K2NaPdF6 (I4/mmm): theory against experiment

Density
- calculated, r²SCAN: 3.58 g/cm³
- expt.: 3.56 g/cm³ (tetragonal, calculated from X-ray cell)